Computed values

vdW-DF2 run on RuO₄ on O-precovered Ir(111) (quarter monolayer, fcc hollows, 2×2 periodicity), adsorbed as the whole molecule, 0.98 per square nanometre (remark: a bond of the surface opens) finished: d_min(O_ads-Ir_surf) = 2.01 angstrom